Computed values

## Mg2CdSnTe4 (P2/m, #10)
SevenNet-0 (machine-learned potential) results
volume: 29.0 Å³ per atom